First-principles data

HfNi6Ge4 [P-6m2]; DFT (r2SCAN); D(E<sub>F</sub>) with spin-orbit interaction: 0.63 per eV per atom
Ba2EuNpO6 [P-1]; r²SCAN+U; d<sub>NN</sub>(Np–O): 2.07 Å; d<sub>NN</sub>(Eu–O): 2.34 Å; d<sub>NN</sub>(Ba–O): 2.65 Å
Al$_2$IrNiCo$_2$Fe$_2$ [No. 115]; DFT (r2SCAN); E<sub>f</sub>: -0.46 eV atom⁻¹
ScCo<sub>3</sub>Si<sub>2</sub> [No. 191]; DFT (r2SCAN); d<sub>NN</sub>(Co–Si): 2.27 Å; d<sub>NN</sub>(Sc–Si): 2.88 Å
Hf<sub>3</sub>Re<sub>2</sub>Tl [No. 123]; DFT (r2SCAN); ρλ product along the least favorable axis: 50.1 ×10⁻¹⁶ Ω m²
La6IrAg5 [Cmmm]; DFT (r2SCAN) (remark: metallic, and in good metals electrons carry most of the heat); Pugh's ductility index (B/G): 4.11; v<sub>l</sub>: 3.12 km s⁻¹; transverse speed of sound: 1.34 km s⁻¹; average elastic wave velocity v<sub>m</sub>: 1.51 km s⁻¹; Debye temperature: 150 K; κ<sub>ph</sub>,min: 0.36 W/(m K)
Na<sub>2</sub>CdUCl<sub>8</sub> [No. 10]; r²SCAN+U; d<sub>NN</sub>(Cd–Cl): 2.46 Å; d<sub>NN</sub>(U–Cl): 2.61 Å; d<sub>NN</sub>(Na–Cl): 2.73 Å
Nb<sub>4</sub>NiInC<sub>2</sub> [No. 187]; DFT (r2SCAN); 4d-projected local density of states at the Fermi level per eV per niobium atom: 0.67; 3d-projected local density of states at the Fermi level per eV per nickel atom: 0.59; 5s-projected local density of states at the Fermi level per eV per indium atom: 0.003; 5p-projected local density of states at the Fermi level per eV per indium atom: 0.075; 2p-projected local density of states at the Fermi level per eV per carbon atom: 0.079
Sc<sub>2</sub>Pd<sub>9</sub>In [No. 123]; DFT (r2SCAN); elastic stiffness C11: 198 GPa; elastic stiffness C12: 140 GPa; elastic stiffness C13: 140 GPa; elastic stiffness C33: 195 GPa; elastic stiffness C44: 83.0 GPa; elastic stiffness C66: 81.8 GPa
monazite-type CaSO<sub>4</sub>; DFT (r2SCAN); CBM effective mass: 0.53 mₑ
YScB<sub>4</sub> [No. 71]; DFT (r2SCAN); V<sub>zz</sub> at the Y nucleus: 1.89 ×10²¹ V/m²; η of the EFG at Y: 0.43; V<sub>zz</sub> at the Sc nucleus: 1.24 ×10²¹ V/m²; η of the EFG at Sc: 0.83; Sc quadrupolar coupling constant C<sub>Q</sub> (absolute value): 6.58 MHz; highest Sc NQR frequency: 1.31 MHz
Hf3Zr3TaN8 [R-3m]; DFT (r2SCAN); D(E<sub>F</sub>) with spin-orbit interaction: 0.24 per eV per atom; cohesive energy including spin-orbit coupling: 7.18 eV atom⁻¹
Sr2Pd3CuZn4 [P-4m2]; DFT (r2SCAN); average volume of strontium atoms by Bader partitioning: 18.7 Å3; average volume of palladium atoms by Bader partitioning: 24.3 Å3; average volume of copper atoms by Bader partitioning: 18.0 Å3; average volume of zinc atoms by Bader partitioning: 16.7 Å3
BaSrAuZn [No. 216]; DFT (r2SCAN); cell volume per atom: 30.6 Å³ per atom
Dy5Ga3 [I4/mcm]; DFT (r2SCAN); elastic stiffness C11: 111 GPa; elastic stiffness C12: 39.5 GPa; elastic stiffness C13: 46.4 GPa; elastic stiffness C33: 76.9 GPa; elastic stiffness C44: 45.4 GPa; elastic stiffness C66: 43.8 GPa
SrDy<sub>2</sub>CuO<sub>5</sub> [No. 62]; hybrid DFT (HSE06) (remark: 4f levels left out); calculated electronic band gap: 3.85 eV